Calculated properties

## periclase (MgO), C_Mg, charge state -2, 2 unpaired electrons, off-site C resembling a vacancy-interstitial pair, free-carrier scattering neglected, defect concentration 1 × 10²⁰ cm⁻³
HSE06 (partly with r2SCAN force constants) + T-matrix and Boltzmann transport results
remark: the same calculation in r2SCAN missed its lab check on dopants that give free carriers; leaves out scattering by the defect's spin or reorientation
LTC at room temperature with the defect modelled solely by its mass difference ΔM: 52.6 W m⁻¹ K⁻¹

## amorphous InGaZnO4 with an areal OH density of 6.9 groups/nm², reaction O-TaCl4* + H2O → O-TaCl3(OH)* + HCl (co-reactant's ligand exchange; following O-H* + TaCl5 → O-TaCl4* + HCl; the grafted Ta is bonded to one O and one OH of the surface), periodic surface cell, 1.16 nm²
HSE06-D3(BJ)//r2SCAN+rVV10 results
remark: not checked against measurements; one patch of a glass that a learned potential made; other bonds change too
binding energy before reaction (negative if bound): -1.08 eV